DFT results

| compound | space group | functional | result |
|---|---|---|---|
| ScTiCo2 | P4/mmm, No. 123 | LDA (VWN) | D(E) averaged from about 0.2 eV below to about 0.2 eV above E_F 0.983 states/eV per atom; Fermi-surface average of v_F 2.647 10⁵ m/s; maximum local spin moment 0.001 Bohr magnetons |
| Hf2VS4Te2 | Cm | PBEsol+DMFT | largest paramagnetic-state d-shell local moment at long times 1.409 Bohr magnetons; highest instantaneous on-site magnetic moment of the d electrons 2.141 Bohr magnetons; quasiparticle mass enhancement factor m*/m_b 2.217 |
| IrCo4Ni3 | P3m1 | PBEsol+DMFT | calculated energy gap 0.00 eV |
| Co4Cu3 | R-3m, No. 166 | SevenNet-l3i5 (machine-learned potential) | G_H 63.86 GPa; Hill-averaged Young's modulus 173.8 GPa; second-order elastic constant C11 300.2 GPa; second-order elastic constant C12 157.2 GPa; second-order elastic constant C13 142.4 GPa; second-order elastic constant C33 394.8 GPa |